Simulation summary

According to GGA-PBEsol, CuGaHg2S3Se in No. 1 has a Voigt–Reuss–Hill shear modulus of 23.16 GPa, a VRH Young's modulus of 62.42 GPa, a highest phonon frequency at q = 0 for the cell used in the calculation of 332.1 1/cm, a ΔH_mix relative to CuHg2GaSe4 (I-4) and CuHg2GaS4 (I-4) of 2.453 meV/atom, a Poisson's ratio from the Hill-averaged bulk and shear moduli of 0.348 and a longitudinal acoustic velocity (polycrystalline average) of 3.876 km s⁻¹. At the GGA-PBEsol level, Al3InSb5Tl in No. 44 shows a Voigt–Reuss–Hill shear modulus of 24.19 GPa, a VRH Young's modulus of 62.04 GPa, a Poisson's ratio from the Hill-averaged bulk and shear moduli of 0.282, a longitudinal acoustic velocity (polycrystalline average) of 3.876 km s⁻¹ and a polycrystalline transverse sound velocity of 2.135 km s⁻¹.